triclinic Ga2Al2S2TeSe3 in P1, #1 was studied in DFT (r2SCAN), where its mean electron mass equals 0.29 electron masses.

A 2D sheet of trigonal BSe (boron monoselenide) in P-3m1, #164 (1 layer) was studied in HSEsol (remark: doubtful), where its mean electron mass equals 0.28 electron masses.

Within DFT (r2SCAN), monoclinic CaLi4As2 (calcium lithium arsenide) in C2/m, #12 (remark: doubtful) is found to have a mean electron mass of 0.41 electron masses.

Within rev-vdW-DF2, orthorhombic RbHg2InTe4 (rubidium mercury indium telluride) in I222, #23 is found to have a mean electron mass of 0.24 electron masses.

Within mBEEF, trigonal Ba2Mg2AsPH2 in P31m, #157 is found to have a mean electron mass of 0.49 electron masses.

monoclinic Y2Sc5N7 (yttrium scandium nitride) in C2/m, #12 was studied in DFT (r2SCAN) (remark: doubtful), where its mean electron mass equals 0.23 electron masses.

Within DFT (r2SCAN), orthorhombic Ag2SnSSe2 in Cmc21, #36 (remark: doubtful: the gap is so narrow that the bands may be inverted) is found to have a mean electron mass of 0.07 electron masses.

Within DFT (PBEsol), hexagonal BaPdO3 (barium palladium oxide) in P63mc, #186 is found to have a mean electron mass of 1.50 electron masses.

Within r²SCAN-L, monoclinic GaAl2As3 (gallium aluminum arsenide) in Cm, #8 (remark: doubtful) is found to have a mean electron mass of 0.35 electron masses.

Within DFT (PBEsol), K4Ag2SbBi in Amm2 is found to have a mean electron mass of 0.33 electron masses.

Within WC, InAl4P3Sb2 in R3m is found to have a mean electron mass of 0.37 electron masses.

monoclinic In3GaSbAs3 in Pm, #6 was studied in hybrid DFT (HSE06), where its mean electron mass equals 0.04 electron masses.

Within r²SCAN+SOC, monoclinic SrInClBr2 in P21/m, #11 is found to have a mean electron mass of 0.99 electron masses.

Within DFT (PBEsol), orthorhombic CaScInO4 (calcium scandium indium oxide) in Cmc21, #36 is found to have a mean electron mass of 0.43 electron masses.

monoclinic Ba2Hf3O8 (barium hafnium oxide) in C2/m, #12 was studied in DFT (PBEsol), where its mean electron mass equals 0.71 electron masses.

trigonal SnZnSSe in P3m1, #156 was studied in GLLB-SC, where its mean electron mass equals 0.59 electron masses.

Al5As4P in I-4 was studied in MGGAC (remark: doubtful), where its mean electron mass equals 0.33 electron masses.

monoclinic Y2ScAlO6 (yttrium scandium aluminum oxide) in P21/c, #14 was studied in DFT (r2SCAN), where its mean electron mass equals 1.32 electron masses.

Within HSE12, MgGeAsP in I212121 (remark: doubtful) is found to have a mean electron mass of 0.31 electron masses.

Within DFT (PBEsol), monoclinic Mg5Se2S2Te in Cm, #8 (remark: doubtful) is found to have a mean electron mass of 0.29 electron masses.

cubic Ca4H7F in P-43m, #215 was studied in DFT (r2SCAN), where its mean electron mass equals 0.61 electron masses.

Cs2KMoBrCl5 in I4mm was studied in DFT (r2SCAN) (remark: doubtful), where its mean electron mass equals 1.97 electron masses.

Within DFT (PBEsol), CsAgTeCl6 in P312 (remark: doubtful) is found to have a mean electron mass of 1.72 electron masses.

A 2D sheet of monoclinic InGa2Te3 (indium gallium telluride) in Cm, #8 (1 layer) was studied in PBEsol+D3, where its mean electron mass equals 0.24 electron masses.

Within DFT (r2SCAN), Ga4Al2PSb4As in P1 is found to have a mean electron mass of 0.08 electron masses.

Within SCAN, triclinic GeAsF5 in P1, #1 is found to have a mean electron mass of 1.36 electron masses.

Within DFT (r2SCAN), monoclinic HgZn2Se3 (mercury zinc selenide) in Cc, #9 is found to have a mean electron mass of 0.08 electron masses.

orthorhombic Ag2Al2TeSe3 in Fmm2, #42 was studied in DFT (r2SCAN), where its mean electron mass equals 0.15 electron masses.

RbNa2ReO4 in I-4 was studied in SCAN+rVV10 (remark: doubtful), where its mean electron mass equals 3.40 electron masses.

Within DFT (LDA), trigonal Rb2MgFeH6 (rubidium magnesium iron hydride) in P-3m1, #164 is found to have a mean electron mass of 1.54 electron masses.

Within DFT (r2SCAN), monoclinic SnZrPtSTe4Se in Cm, #8 (remark: doubtful: the gap is so narrow that the bands may be inverted) is found to have a mean electron mass of 0.86 electron masses.

tetragonal Rb2PdI6 (rubidium hexaiodopalladate) in I4/m, #87 was studied in mTASK (remark: doubtful), where its mean electron mass equals 0.61 electron masses.